rhombohedral FeBiO3 [R3c]
functional: r2SCAN+U
compliances at 0 K (S11 + S12): 3.20 1/TPa
compliances at 0 K (S13): -0.95 1/TPa
compliances at 0 K (S33): 7.06 1/TPa

IrSc2O6 [P42/mnm]
functional: r²SCAN
compliances at 0 K (S11 + S12): 3.13 1/TPa
compliances at 0 K (S13): -1.10 1/TPa
compliances at 0 K (S33): 3.44 1/TPa

wurtz-stannite GaCd2AgS4
functional: r²SCAN
compliances at 0 K (S11): 19.0 1/TPa
compliances at 0 K (S22): 19.1 1/TPa
compliances at 0 K (S33): 13.7 1/TPa
compliances at 0 K (S12): -8.92 1/TPa
compliances at 0 K (S13): -4.41 1/TPa
compliances at 0 K (S23): -4.46 1/TPa

orthorhombic TiGd2O5
functional: r²SCAN
compliances at 0 K (S11): 7.00 1/TPa
compliances at 0 K (S22): 5.81 1/TPa
compliances at 0 K (S33): 6.86 1/TPa
compliances at 0 K (S12): -1.42 1/TPa
compliances at 0 K (S13): -2.40 1/TPa
compliances at 0 K (S23): -2.38 1/TPa

GaTi2C MAX phase
functional: r²SCAN
compliances at 0 K (S11 + S12): 2.78 1/TPa
compliances at 0 K (S13): -0.65 1/TPa
compliances at 0 K (S33): 3.83 1/TPa

scheelite-type WBaO4 [I41/a]
functional: r²SCAN
compliances at 0 K (S11 + S12): 9.22 1/TPa
compliances at 0 K (S13): -4.72 1/TPa
compliances at 0 K (S33): 16.7 1/TPa

epsilon-TaN [P-62m]
functional: r²SCAN
compliances at 0 K (S11 + S12): 1.44 1/TPa
compliances at 0 K (S13): -0.34 1/TPa
compliances at 0 K (S33): 1.62 1/TPa

BaHf(BO3)2 [R-3c]
functional: r²SCAN
compliances at 0 K (S11 + S12): 4.70 1/TPa
compliances at 0 K (S13): -3.55 1/TPa
compliances at 0 K (S33): 16.5 1/TPa

BaTeS3 [Pnma]
functional: r2SCAN+rVV10
compliances at 0 K (S11): 31.8 1/TPa
compliances at 0 K (S22): 15.8 1/TPa
compliances at 0 K (S33): 27.9 1/TPa
compliances at 0 K (S12): -1.85 1/TPa
compliances at 0 K (S13): -14.2 1/TPa
compliances at 0 K (S23): -5.15 1/TPa

Ta7GdO19 [P-6c2]
functional: r²SCAN
compliances at 0 K (S11 + S12): 2.22 1/TPa
compliances at 0 K (S13): -0.56 1/TPa
compliances at 0 K (S33): 2.81 1/TPa

ZnGeO3 [Pnma]
functional: r²SCAN
compliances at 0 K (S11): 3.06 1/TPa
compliances at 0 K (S22): 3.45 1/TPa
compliances at 0 K (S33): 3.24 1/TPa
compliances at 0 K (S12): -0.93 1/TPa
compliances at 0 K (S13): -0.92 1/TPa
compliances at 0 K (S23): -0.79 1/TPa

MnP-type NiSi [Pnma]
functional: r²SCAN
compliances at 0 K (S11): 6.44 1/TPa
compliances at 0 K (S22): 11.4 1/TPa
compliances at 0 K (S33): 6.79 1/TPa
compliances at 0 K (S12): -5.27 1/TPa
compliances at 0 K (S13): 0.68 1/TPa
compliances at 0 K (S23): -4.85 1/TPa